Computed values

With DFT (r2SCAN), we obtain for the rhombohedral ordered Sc2ZnIn0.5Ga0.5(11-20) surface (R-3m) (Sc4Zn2InGa-terminated, with Sc4Zn2InGa beneath) an out-of-plane displacement of outer zinc atoms (positive away from the slab centre) of -0.08 Å, an out-of-plane displacement of outer indium atoms (positive away from the slab centre) of 0.28 Å and an out-of-plane displacement of outer gallium atoms (positive away from the slab centre) of -0.06 Å. With DFT (r2SCAN), we obtain for the tetragonal CoPd2Pt(100) surface (P4mm) (terminated by a half layer of CoPd, with PdPt beneath) an out-of-plane displacement of outer cobalt atoms (positive away from the slab centre) of -0.31 Å and an out-of-plane displacement of outer palladium atoms (positive away from the slab centre) of -0.13 Å. With DFT (r2SCAN), we obtain for the (01-11) surface of α-Ta2C (P-3m1) (ending in Ta over C) an out-of-plane displacement of outer tantalum atoms (positive away from the slab centre) of -0.13 Å. Calculations on the trigonal ScInW2O8(01-12) surface (P-3m1) (O-terminated, with O beneath) with r2SCAN+U yield an out-of-plane displacement of outer oxygen atoms (positive away from the slab centre) of -0.15 Å. With DFT (r2SCAN), we obtain for the orthorhombic ZrMnP(001) surface (Pnma) (Zr-terminated, with P beneath) an out-of-plane displacement of outer zirconium atoms (positive away from the slab centre) of -0.01 Å. Calculations on the (100) surface of Na2MgCl4 (Pbam) (ending in Cl over Cl and Na) with DFT (r2SCAN) yield an out-of-plane displacement of outer chlorine atoms (positive away from the slab centre) of -0.11 Å. With DFT (r2SCAN), we obtain for the tetragonal BaMg2InSn(100) surface (P4/nmm) (BaMg2InSn-terminated, with BaMg2InSn beneath) an out-of-plane displacement of outer barium atoms (positive away from the slab centre) of -0.08 Å, an out-of-plane displacement of outer indium atoms (positive away from the slab centre) of -0.10 Å and an out-of-plane displacement of outer tin atoms (positive away from the slab centre) of 0.11 Å. With r2SCAN+U, we obtain for the monoclinic Cs2CrH4F10(10-1) surface (P21/c) (F-terminated, with F and H beneath) an out-of-plane displacement of outer fluorine atoms (positive away from the slab centre) of -0.14 Å. With r2SCAN+rVV10, we obtain for the hexagonal La5Sb3(10-10) surface (P63/mcm) (Sb-terminated, with La beneath) an out-of-plane displacement of outer antimony atoms (positive away from the slab centre) of -0.01 Å. Calculations on the (110) surface of Eu2GeB2O8 (Pbcn) (ending in O (out of GeO2) over GeO (out of GeO2) and BO) with DFT (r2SCAN) yield an out-of-plane displacement of outer oxygen atoms (positive away from the slab centre) of 0.29 Å. With DFT (r2SCAN), we obtain for the monoclinic Gd5Ir2(001) surface (C2/c) (GdIr-terminated, with Gd beneath) an out-of-plane displacement of outer gadolinium atoms (positive away from the slab centre) of -0.14 Å and an out-of-plane displacement of outer iridium atoms (positive away from the slab centre) of -0.30 Å. With DFT (r2SCAN), we obtain for the monoclinic Ag3HfF7(010) surface (Cm) (AgF-terminated, with F beneath) an out-of-plane displacement of outer fluorine atoms (positive away from the slab centre) of -0.07 Å and an out-of-plane displacement of outer silver atoms (positive away from the slab centre) of -0.30 Å. With DFT (r2SCAN), we obtain for the triclinic AgRhF6(10-1) surface (P-1) (F-terminated, with 2 F beneath) an out-of-plane displacement of outer fluorine atoms (positive away from the slab centre) of 0.11 Å. Calculations on the triclinic C13H10CdFNO5(011) surface (P-1) (H-terminated, with CH2 beneath) with r2SCAN+rVV10 yield an out-of-plane displacement of outer hydrogen atoms (positive away from the slab centre) of 0.14 Å. With DFT (r2SCAN), we obtain for the m-Nb12O29(20-1) surface (terminated by O (out of NbO), with Nb (out of NbO2), 2 O (out of NbO2), Nb (out of NbO) and 2 O beneath) an out-of-plane displacement of outer oxygen atoms (positive away from the slab centre) of 0.01 Å. Calculations on the tetragonal GaAlTeO6(100) surface (P42nm) (terminated by 3 O, with GaAlTe beneath) with DFT (r2SCAN) yield an out-of-plane displacement of outer oxygen atoms (positive away from the slab centre) of 0.12 Å.